Simulation summary

Crystal, Space group, Theory, Volume [Å³/atom]
Ni3O4(OH)2, P-1, r2SCAN+rVV10, 8.7